Computed values

## a-InGaZnO4 cooled at a rate of 270 × 10¹² K/s, O atom (bonded to 1 In, 1 Ga and 1 Zn; 2.67 Å from the defect) at interstitial H (charge -1; as H on metal; nearest metals Zn at 1.7 Å, In at 1.9 Å, Ga at 2.9 Å, In at 3.1 Å and Ga at 3.5 Å)
LAK on r²SCAN geometries results
remark: such values missed their lab check; a learned potential made the glass; usually not the lowest form at this charge; includes a lasting rearrangement of the glass; the sign means little, as η is near 1
¹⁷O quadrupolar coupling constant C_Q: -4.52 MHz